DFT results

crystal, symmetry, case, method, "refractive index at 589 nm, if that lies below the direct gap", "birefringence at 589 nm, if that lies below the direct gap"
Rb2GeF6, P-3m1, "gap: own, wavelength: 589, thickness: 500", "r2SCAN with independent particles and r2SCAN's gap, at 589 nm", 1.48, 0.011